Computed values

PBE0-D3(BJ) run on gas-phase reaction Si(vinyl)4 → Si(vinyl)3 + vinyl (remark: not checked against measurements) finished: enthalpy of bond dissociation at 298 K = 376.4 kJ mol⁻¹, reaction entropy at a temperature of 298 K and a pressure of 1 bar = 181 J/(mol K)
ωB97M(2)//PBE0-D3(BJ) run on gas-phase reaction AuCl(C2H4) → AuCl + C2H4 (remark: this method missed its lab check) finished: enthalpy of bond dissociation at 298 K = 202.6 kJ mol⁻¹